DFT results

compound	space group	case	functional	remark	result
Mg	P63/mmc	cleavage on the (0001) plane, cut between atomic planes 2.57 Å apart	r2SCAN meta-GGA	-	rigid decohesion energy at an opening of 0.15 Å 0.030 J/m^2; rigid decohesion energy at an opening of 0.3 Å 0.104 J/m^2; rigid decohesion energy at an opening of 0.45 Å 0.205 J/m^2; rigid decohesion energy at an opening of 0.6 Å 0.318 J/m^2; rigid decohesion energy at an opening of 0.64 Å 0.349 J/m^2; rigid decohesion energy at an opening of 0.8 Å 0.472 J/m^2
Cu	Fm-3m, cubic	(100) cleavage through a layer of substitutional Mn on Cu sites, 3.92 Mn per nm² or 1 per 4 primitive cells of the plane, neutral cell, cut between atomic planes 1.79 Å apart	r2SCAN meta-GGA	-	rigid decohesion energy at an opening of 2.2 Å 3.139 J/m^2; decohesion energy for complete rigid separation 3.491 J/m^2
InAs	F-43m, cubic	brittle cleavage parallel to the (111) crystallographic plane, cut between atomic planes 2.65 Å apart, with In outermost on one side and As on the other	r2SCAN meta-GGA	-	rigid decohesion energy at an opening of 0.15 Å 0.058 J/m^2; rigid decohesion energy at an opening of 0.3 Å 0.195 J/m^2; rigid decohesion energy at an opening of 0.45 Å 0.371 J/m^2; rigid decohesion energy at an opening of 0.6 Å 0.564 J/m^2; rigid decohesion energy at an opening of 0.8 Å 0.823 J/m^2; rigid decohesion energy at an opening of 1.05 Å 1.127 J/m^2
Ge	Fd-3m, cubic	(100) cleavage through a layer of substitutional Si on Ge sites, 1.55 Si per nm² or 1 per 4 primitive cells of the plane, neutral cell, cut between atomic planes 1.42 Å apart	r2SCAN meta-GGA	-	rigid decohesion energy at an opening of 0.25 Å 0.207 J/m^2; rigid decohesion energy at an opening of 0.45 Å 0.604 J/m^2; rigid decohesion energy at an opening of 0.56 Å 0.871 J/m^2; rigid decohesion energy at an opening of 0.65 Å 1.096 J/m^2; rigid decohesion energy at an opening of 0.9 Å 1.682 J/m^2; rigid decohesion energy at an opening of 1.4 Å 2.575 J/m^2
Al3Ti	I4/mmm, tetragonal	brittle cleavage parallel to the (101) crystallographic plane, D022 structure, cut between atomic planes 0.87 Å apart, with Al outermost on both sides	r2SCAN meta-GGA	r2SCAN probably overstates the clean faces' magnetism	rigid decohesion energy at an opening of 1.05 Å 2.089 J/m^2; rigid decohesion energy at an opening of 1.4 Å 2.757 J/m^2; rigid decohesion energy at an opening of 1.9 Å 3.392 J/m^2; rigid decohesion energy at an opening of 2.6 Å 3.835 J/m^2; rigid decohesion energy at an opening of 3.6 Å 4.072 J/m^2; decohesion energy for complete rigid separation 4.179 J/m^2
Si	Fd-3m, cubic	(111) cleavage through a layer of substitutional Ge on Si sites, 7.8 Ge per nm² or 1 per primitive cell of the plane, neutral cell, cut between atomic planes 2.36 Å apart	r2SCAN meta-GGA	-	rigid decohesion energy at an opening of 2.2 Å 2.859 J/m^2; decohesion energy for complete rigid separation 2.992 J/m^2